RPBE on rescaled PBEsol geometries run on Cu (space group Fm-3m), solute Mo on the (111) surface, unreconstructed, with the A step (close-packed, with a square microfacet), on the vicinal (557) surface with terraces 12.4 Å wide, one Mo per 7.6 Å of step, with Mo in place of a top-layer Cu atom in the terrace's middle (remark: relaxed with another moment than this method's) finished: atomic magnetic moment of molybdenum = 1.7 μ_B
DFT-PBEsol run on hexagonal ruthenium (space group P6_3/mmc, hexagonal), Mo solute atom at the (0001) surface, dense-packed B step with triangular microfacets, non-reconstructed (01-19) vicinal with an A-B-A-B step sequence and 10.5 Å mean step spacing, Mo_Ru substitution at the step edge, one every 8.1 Å of step finished: atomic magnetic moment of molybdenum = 0.0 μ_B
DFT (r2SCAN) run on cubic ruthenium aluminide (space group Pm-3m, cubic), substitutional Mo on the Ru site at the [001](110) unstable stacking fault (remark: this method probably overstates the magnetism) finished: μ(Mo) at the nearest site to the fault plane = 0.08 μ_B, local magnetic moment on Mo in the bulk-like region away from the fault = 0.01 μ_B